First-principles data

r²SCAN+rVV10 run on Cs2RbZrCl6 (#166) finished: electron mass m* in the basal (ab) plane = 2.8 m_e, electron effective mass along c = 2.4 m_e
r2SCAN meta-GGA run on RbInH2 (#63) finished: electron effective mass along c = 0.053 m_e, electron effective mass along the b axis = 0.60 m_e, electron effective mass along [100] = 0.90 m_e
r2SCAN meta-GGA run on MgHgSi2As4 (#82) finished: electron mass m* in the basal (ab) plane = 0.099 m_e, electron effective mass along c = 0.19 m_e
r²SCAN+rVV10 run on BiN2F3 (#11) finished: electron effective mass m* parallel to the reciprocal axis a* = 1.3 m_e, electron effective mass along c = 1.8 m_e, electron effective mass along the b axis = 3.4 m_e